Simulation summary

| formula | space group | system | theory | result | expt. |
|---|---|---|---|---|---|
| MgCu2-type YbPt2 | - | - | DFT (PBEsol) | electronic density of states near the Fermi level (within about 0.4 eV) 0.585 states/eV per atom | - |
| D019 Ti3Sn | - | Pb_Sn, 16.7% Pb | BLYP | electronic density of states near the Fermi level (within about 0.4 eV) 1.281 states/eV per atom | - |
| TiAlNb2C4 | P-1 | neutral C vacancy (next to 1 Al, 3 Nb and 2 Ti), 32-atom cell | r2SCAN+D3(BJ)-ATM | electronic density of states near the Fermi level (within about 0.4 eV) 0.247 states/eV per atom | - |
| ZrNbTe4 | No. 164 | Te_Nb^0, 24-atom cell | rVV10 | electronic density of states near the Fermi level (within about 0.4 eV) 0.568 states/eV per atom | - |
| BaInTeO6 | No. 149 | V_O^0, 27-atom cell | HSE06 hybrid DFT | electronic density of states near the Fermi level (within about 0.4 eV) 0.478 states/eV per atom | - |
| Zr2Ti3CrN6 | No. 38 | V_Ti^0 (site 3 of 3), 24-atom cell | HSE06 hybrid DFT | electronic density of states near the Fermi level (within about 0.4 eV) 0.214 states/eV per atom; DOS spin polarization near E_F 3.30 %; net spin magnetic moment per cell 5.038 Bohr magnetons; largest local spin magnetic moment μ_spin 2.560 Bohr magnetons | - |
| FeCo3B4 | No. 6 | Cu_Co (site 1 of 3), 1 in 12 | DFT (PBEsol) | electronic density of states near the Fermi level (within about 0.4 eV) 0.567 states/eV per atom; DOS spin polarization near E_F -15.57 %; net spin magnetic moment per cell 1.672 Bohr magnetons; largest local spin magnetic moment μ_spin 0.607 Bohr magnetons | - |
| Au4Al | No. 198 | - | r2SCAN meta-GGA | electronic density of states near the Fermi level (within about 0.4 eV) 0.250 states/eV per atom | - |
| Nb8Mn5Fe3 | No. 221 | - | BLYP | electronic density of states near the Fermi level (within about 0.4 eV) 0.799 states/eV per atom; DOS spin polarization near E_F 31.00 %; largest local spin magnetic moment μ_spin 1.130 Bohr magnetons | - |
| Pd5Au2Ag | No. 55 | Ag_Au^0, 32-atom cell | r2SCAN+SOC | electronic density of states near the Fermi level (within about 0.4 eV) 0.980 states/eV per atom | - |
| TiV2NiSi2 | No. 166 | v_Ni^0, 24-atom cell | DFT-LDA | electronic density of states near the Fermi level (within about 0.4 eV) 1.062 states/eV per atom | - |
| D022 VPt3 | No. 139 | - | HSE06 hybrid DFT | electronic density of states near the Fermi level (within about 0.4 eV) 0.594 states/eV per atom; DOS spin polarization near E_F 41.11 %; largest local spin magnetic moment μ_spin 1.881 Bohr magnetons | VPt3 (phase not stated): ordered moment 1 μB (for V, 1.7 K, atomically ordered) |
| AgCu2O4 | No. 15 | Cd_Cu, 1 in 8 | r2SCAN+SOC | electronic density of states near the Fermi level (within about 0.4 eV) 0.355 states/eV per atom | - |
| CuIn2S2Se2 | No. 5 | - | N12 | electronic density of states near the Fermi level (within about 0.4 eV) 0.665 states/eV per atom | - |
| ScRh2NiB | No. 123 | Rh_Sc^0, 30-atom cell | r2SCAN meta-GGA | electronic density of states near the Fermi level (within about 0.4 eV) 0.476 states/eV per atom; DOS spin polarization near E_F -29.95 %; net spin magnetic moment per cell 3.615 Bohr magnetons; largest local spin magnetic moment μ_spin 1.765 Bohr magnetons | - |
| Sr3Si5 | No. 157 | H_i^0, 24-atom cell | r2SCAN meta-GGA | electronic density of states near the Fermi level (within about 0.4 eV) 0.284 states/eV per atom | - |